DFT results

Ge(100)(2×1) with two H atoms per dimer (one on each Ge), etch step (*Ge)2(*GeH)GeH + CF2(g) → (*Ge)2GeH-CF2-*GeH (CF2 inserting into the Ge-Ge dimer bond), 1.28 nm² cell by r2SCAN+rVV10 -> length of the new Ge-C bond in the product (shorter of two) 2.02 Å, length of the new Ge-C bond in the product (longer of two) 2.02 Å
rock salt AlN with Zn on 12.5% of the cation sites and Mo on 4.17% of the cation sites, stress-free, one quasi-random Al40Zn6Mo2N48 cell by HSE06 on r2SCAN+rVV10 geometries (remark: this method missed its lab check) -> calculated E_g (counting any defect levels) 1.44 eV